PbCl2-type EuCl2, (0 1 0) surface, 8.8-Å-thick slab
functional: hybrid DFT (HSE06)
ionization potential: 5.50 eV

BaAlSnH, (11-20) surface slab, approximately 11 Å thick, indexed in the ordered unit cell, with I on the outermost H sites
functional: DFT (r2SCAN)
ionization potential: 4.35 eV

Ca2ZnO3 (Immm, #71), (1 0 0) surface, 9.7-Å-thick slab
functional: hybrid DFT (HSE06)
ionization potential: 4.72 eV

NdY3S6 (P2_1/m, #11), (0 1 0) surface, 3.9-Å-thick slab
functional: DFT (PBEsol)
ionization potential: 5.29 eV

CsLaTe2 (R3m), (11-20) surface, 11.7 Å film
functional: PBEsol+D3(BJ)
ionization potential: 3.86 eV

ordered In0.5Al0.5As (P3m1, #156), (11-20) surface, 16.6-Å-thick slab
functional: hybrid DFT (HSE06)
ionization potential: 5.38 eV

Bi3SbS6 (Cmc2_1, #36), (1 1 0) surface, 8.5-Å-thick slab
functional: r2SCAN+D3(BJ)
ionization potential: 5.43 eV

SrTa2O6, (010) surface slab, approximately 8 Å thick, indexed in the ordered unit cell, with V on the outermost Ta sites
functional: optPBE-vdW
ionization potential: 6.72 eV